Calculated properties

compound, space group, system, functional, remark, result
Ru4Cu3Al3, C2/m, "(100) surface plane, film 14.5 angstroms in thickness", DFT-r2SCAN, -, average nearest-neighbor distance ⟨dNN⟩ 2.506 Å; separation of the film's two opposite outermost atomic planes 13.09 Å; shortest interatomic distance 2.427 Å
ordered Zr0.5Ti0.5C, Pmmn, -, DFT-PBE, -, a 3.204 Å; b-axis lattice constant 4.557 Å; cell parameter along the c axis 6.399 Å; mass per unit volume 5.799 g cm⁻³; average nearest-neighbor distance ⟨dNN⟩ 2.222 Å; shortest interatomic distance 2.191 Å
Ga2AlPSb2, P3m1, "neutral antisite Al on the Sb sublattice (Al_Sb) (next to 1 Al and 3 Ga), periodic cell with 24 atoms", TPSS, -, density of states within about 0.4 eV of the Fermi energy 0.195 states/eV per atom
LiH, Fm-3m, "substitutional Mg on the Li site (Mg_Li), 1-in-27 replacement", vdW-DF-cx, doubtful, substitutional energy 1.93 eV
MoSeTe, P63mc, -, GLLB-SC, -, calculated energy band gap 1.09 eV
KNa2SbS4, I-42m, "(001) surface plane, film 7.8 angstroms in thickness", DFT-PBEsol, -, average nearest-neighbor distance ⟨dNN⟩ 2.580 Å; separation of the film's two opposite outermost atomic planes 6.390 Å; shortest interatomic distance 2.340 Å
Sn3PbSe4, Pm-3m, -, r²SCAN+SOC, -, cell volume per atom 27.6 Å³/atom
Ba2LaTaO6, C2/m, -, DFT-PBEsol, -, a 10.49 Å; b-axis lattice constant 6.063 Å; cell parameter along the c axis 6.148 Å
TaMoSe4, Cm, "2D form, 1 monolayer", LDA (VWN), -, calculated energy band gap 0.00 eV
Fe2CoPd, P4/mmm, -, DFT (LDA), -, magnetic moment per atom 1.91 Bohr magnetons per atom
scheelite HfGeO4, -, "(001) surface plane, film 5.2 angstroms in thickness", HSE06@PBE, -, calculated energy band gap 5.30 eV
o-SiP2, Pbam, -, DFT (LDA), -, reciprocal of the direction-averaged inverse hole effective mass 0.645 m0